Q: What does DFT (LDA) give for the (010) surface plane of indium aluminum selenide InAlSe₂ (No. 2) (20.2 Å thick layer)?
A: The electron affinity is 4.38 eV.

Task: estimate the hybrid DFT (HSE06) result for the (11-20) surface of YSeF (P63/mmc) (7.9 Å film).
Answer: electron affinity 3.07 eV